Task: estimate the r²SCAN on r²SCAN+rVV10 geometries result for an m-Hf0.5Zr0.5O2 (001) slab in vacuum (P21/c, 6 cation layers) (layer-ordered Hf/Zr, (2×1) surface cell, no adsorbates, 2 Ga on Hf sites with 1 O vacancy per 53 Å² cell, dopants in the first cation layer on the face with the lower pre-doping vacuum level) (remark: the same calculation in r2SCAN+rVV10 missed its lab check; the doped film is only metastable with the dopants in the middle).
Answer: Ga segregation energy relative to the film centre, negative when favourable -0.980 eV per Ga